DFT results

Within r2SCANh, kesterite ZnAg$_2$SiSe$_4$ is found to have a theoretical electronic band gap of 2.03 eV.
Within r2SCAN meta-GGA, Sc$_4$N$_3$ [No. 166] is found to have a bulk modulus B of 143 GPa.
Within r2SCAN meta-GGA, Hf$_5$N$_4$ [No. 87] (no spin) is found to have a heat of formation of -1.70 eV atom⁻¹.
ScO (scandium(II) oxide) [No. 59] was studied in r2SCAN meta-GGA, where its G equals 59 GPa and its Young's modulus equals 155 GPa.